Computed values

ωB97X-D3(BJ) predicts that gaseous ReS2⁻ (triplet, anion of: rhenium disulfide) has a Re(center)–S(ligand) distance of 2.124 Å and a bond angle ∠(S–Re–S) of 145 deg.